Computed values

orthorhombic SrYAuTe2S [Cmcm] by r²SCAN+rVV10 → hole mass (along a) 0.20 m_e, hole mass (along b) 0.50 m_e, hole mass (along c) 1.9 m_e
monoclinic PdRuO4 [P2_1/c] by r2SCAN → hole mass (at 12° from [101]) 2.1 m_e, hole mass (along b) 3.7 m_e, hole mass (at 12° from [10−1]) 5.7 m_e
orthorhombic Cu2ZnSiTe2Se2 [Fmm2] by r2SCAN → hole mass (along a) 0.18 m_e, hole mass (along c) 0.72 m_e, hole mass (along b) 5.6 m_e
orthorhombic Na3OsCl8 [C222] by r²SCAN+rVV10 → hole mass (along a) 0.85 m_e
trigonal TlLaSnBr6 [P-31c] by r²SCAN+rVV10 → hole mass (in the ab plane) 0.99 m_e, hole mass (along c) 1.0 m_e
monoclinic K3AcU2Te6 [C2/m] by r²SCAN+rVV10 → hole mass (along a) 5.7 m_e, hole mass (along b) 6.0 m_e
triclinic Na2HfGe2O7 [P-1] by r2SCAN → hole mass (at 19° from [101]) 2.9 m_e, hole mass (at 25° from [1−10]) 5.5 m_e, hole mass (at 17° from [110]) 26 m_e
monoclinic Ca2PbCdCl8 [P2/m] by r²SCAN+rVV10 → hole mass (at 6° from [10−1]) 0.74 m_e, hole mass (along b) 1.4 m_e, hole mass (at 9° from [101]) 5.7 m_e
monoclinic PtGa2Cl8 [C2/m] by r²SCAN+rVV10 → hole mass (along a) 4.0 m_e, hole mass (along b) 12 m_e
BaLa2O4 [Pnma] by r2SCAN → hole mass (along b) 2.2 m_e, hole mass (along c) 6.2 m_e, hole mass (along a) 9.3 m_e
Ni2In-type CaF2 by r2SCAN → hole mass (in the ab plane) 9.2 m_e, hole mass (along c) 1.1 m_e
monoclinic C13H16O2 [P2_1] by r²SCAN+rVV10 → hole mass (at 2° from c) 4.0 m_e, hole mass (along b) 5.1 m_e, hole mass (at 2° from the normal to the bc plane) 38 m_e
C2H2AgClN2S2 [P212121] by r²SCAN+rVV10 → hole mass (along b) 1.0 m_e, hole mass (along a) 3.4 m_e
monoclinic K4PaNp3O12 [C2/m] by r2SCAN → hole mass (along c) 17 m_e
monoclinic C6H16Cl4MnN2 [P2_1/m] by r²SCAN+rVV10 → hole mass (at 14° from the normal to the bc plane) 34 m_e
trigonal CaAt2 [P-3m1] by r²SCAN+rVV10 → hole mass (in the ab plane) 1.5 m_e, hole mass (along c) 0.37 m_e
C16H9NO2S [P-1] by r²SCAN+rVV10 → hole mass (at 7° from [101]) 1.6 m_e, hole mass (at 15° from [10−1]) 8.9 m_e, hole mass (at 8° from the normal to the ac plane) 15 m_e
monoclinic Ba2ErCl7 [P2_1/c] by r²SCAN+rVV10 → hole mass (at 7° from the normal to the bc plane) 8.2 m_e, hole mass (along b) 28 m_e, hole mass (at 7° from c) 32 m_e
hexagonal Mg2Mn3O8 [P6_3mc] by r²SCAN+U → hole mass (in the ab plane) 5.2 m_e, hole mass (along c) 5.0 m_e
tetragonal Ag2ZnO4 [I4_1/a] by r2SCAN → hole mass (in the ab plane) 2.0 m_e, hole mass (along c) 10 m_e
tetragonal Fr5AuO2Te [P4/mmm] by r²SCAN+rVV10 → hole mass (in the ab plane) 1.4 m_e, hole mass (along c) 24 m_e
orthorhombic Ga4Se3 [Pnnm] by r2SCAN → hole mass (along b) 0.21 m_e, hole mass (along c) 0.87 m_e, hole mass (along a) 1.2 m_e
trigonal Rb3TlMn2Br8 [P-3m1] by r²SCAN+U+rVV10 → hole mass (in the ab plane) 3.6 m_e, hole mass (along c) 9.2 m_e
monoclinic MgV2I6 [C2/m] by r²SCAN+U+rVV10 → hole mass (along b) 2.8 m_e, hole mass (along c) 3.8 m_e
tetragonal Li3NpO4 [I4/mmm] by r2SCAN → hole mass (in the ab plane) 3.0 m_e
tetragonal K2SrSnSe4 [I-42m] by r²SCAN+rVV10 → hole mass (in the ab plane) 0.97 m_e, hole mass (along c) 4.8 m_e
monoclinic Rb2Li2ZrO4 [C2/m] by r2SCAN → hole mass (normal to the bc plane) 1.8 m_e, hole mass (along b) 3.7 m_e, hole mass (along c) 5.3 m_e
hexagonal CePuH2I4 [P-6m2] by r²SCAN+rVV10 → hole mass (in the ab plane) 48 m_e
Ba3CeCr2O9 [C2] by r²SCAN+U → hole mass (along b) 2.3 m_e, hole mass (at 15° from [10−1]) 28 m_e
triclinic Li4PTe [P-1] by r2SCAN → hole mass (at 15° from a) 0.50 m_e, hole mass (at 6° from [111]) 1.6 m_e, hole mass (at 5° from [01−1]) 11 m_e
orthorhombic NaSb3O4Br2 [Amm2] by r2SCAN → hole mass (along b) 0.76 m_e, hole mass (along a) 1.4 m_e, hole mass (along c) 2.1 m_e
rhombohedral FrK2Au3Sb2 [R-3m] by r²SCAN+rVV10 → hole mass (in the ab plane) 0.61 m_e, hole mass (along c) 0.26 m_e